Calculated properties

thermal ALD of Ir on Ir(111) from IrCl(CO)3, then CH3CH2OH, doses: 10 Pa for 2 s then 100 Pa for 10 s, with 5 s purges
functional: a mean-field microkinetic model on r2SCAN+rVV10//rev-vdW-DF2 (worse than guessing on published processes)
remark: this model missed its lab check; the model has no sink for the precursor's carbon, so any that stays limits growth; no growth of Ir, with solid C favoured; that may be false, as this functional puts deposition too far uphill; not yet steady
net GPC (Ir, 100 °C): 0.017 atoms/nm²